Crystal & Space group & Case & Functional & Remark & Segregation energy (on the lowest site in or beside the fault, negative if bound) [eV] \\
\hline
Ge & No. 227 & interstitial potassium atom at an extrinsic-type stacking fault lying in the (111) plane, charge state +1 & r2SCAN (VASP) & not checked against measurements & -1.287 \\